Computed values

Within DD-RSH-CAM, Sn on P's site in zinc-blende BP [F-43m] (remark: this charge state isn't settled) is found to have a distance from the Sn atom to its nearest neighbour, B (charge +1) of 2.13 Å and a displacement of the Sn atom from the lattice site (charge +1) of 0.05 Å.